Computed values

r2SCANh predicts that Ga16Sn7SiO40 (Pmm2) has a magnetic moment per atom of 0.00 μB/atom.